DFT results

According to DFT (PBEsol), Zn2SeS (space group P2) has a mean distance from S to its 4 nearest neighbours of 2.367 Å.
According to DFT (PBE), a (110) slab of Al2NiRu (space group P4/mmm, No. 123) (slab thickness = 8.4 Å) (remark: doubtful: it includes the strain energy of another functional's geometry) has a surface energy of 1.9 J/m².
At the DFT (PBEsol) level, a (100) slab of tricopper silicide (space group I4/mmm, No. 139) (slab thickness = 3.6 Å) shows a density of states within about 0.2 eV of the Fermi level of 0.411 states/eV per atom.
According to vdW-DF-cx, a (11-20) slab of CNNbTi (space group P3m1, No. 156) (slab thickness = 5.9 Å) has a work function of 3.4 eV.